Calculated properties

HSE06 hybrid DFT predicts that monoclinic Pb3Te2I2 [C2/m] has a calculated min. direct gap of 1.69 eV, a calculated energy gap including spin-orbit interaction of 0.77 eV and a calculated minimum direct band gap with spin-orbit coupling of 0.83 eV.
r2SCAN meta-GGA gives orthorhombic Cu4YSr2O8 [Cmmm] a mean net atomic charge of Sr from Bader analysis of 1.63 e, a mean net atomic charge of Y from Bader analysis of 2.23 e, a mean net atomic charge of Cu from Bader analysis of 1.11 e and a mean net atomic charge of O from Bader analysis of -1.24 e.